DFT results

Experiment gives InP (F-43m) a formation enthalpy of -88.7 kJ/mol, or -0.46 eV/atom (298 K).
Task: estimate the r2SCAN meta-GGA result for InP [I4/mcm].
Answer: ΔHf 0.23 eV atom⁻¹

Q: What does LAK give for Sn2LaGe2 [P-3m1, trigonal] (remark: doubtful: it includes the strain energy of another functional's geometry)?
A: The ΔHf is -0.14 eV atom⁻¹.